DFT results

tetragonal ZnCdMg₂Se₄ (I4̄2m), electrons in the conduction band by HSE06 + spin-orbit coupling => Seebeck coefficient at 300 K (doping 1e+18 per cm³) -269 μV/K, Seebeck coefficient at 300 K (doping 1e+19 per cm³) -104 μV/K, Seebeck coefficient at 300 K (doping 1e+20 per cm³) -27 μV/K
triclinic NbBi₃O₇ (P1̄), mobile holes (h⁺) by HSE06 + spin-orbit coupling => Seebeck coefficient at 300 K (doping 1e+18 per cm³) 590 μV/K, Seebeck coefficient at 300 K (doping 1e+19 per cm³) 395 μV/K, Seebeck coefficient at 300 K (doping 1e+20 per cm³) 216 μV/K, Seebeck coefficient at 300 K (doping 1e+21 per cm³) 69 μV/K